Simulation summary

DFT-PBE gives Au2CuIn (P4/mmm) (under +1% of biaxial strain in the (001) plane) a D(E) averaged from about 0.4 eV below to about 0.4 eV above EF of 0.300 states/eV per atom.

DFT (r2SCAN) predicts that a neutral vacant Ti site in CsCl-type FeTi (32-atom cell) has a D(E) averaged from about 0.4 eV below to about 0.4 eV above EF of 0.381 states/eV per atom.

DFT (r2SCAN) gives a Ge-on-Sb substitution (next to 1 B) in ordered In1.5Al0.5BSb3 (P2, #3) (1 in 12) (remark: doubtful) a D(E) averaged from about 0.4 eV below to about 0.4 eV above EF of 0.161 states/eV per atom.

DFT (LDA) predicts that GaAl5As2P4 (Cm) has a D(E) averaged from about 0.4 eV below to about 0.4 eV above EF of 0.233 states/eV per atom.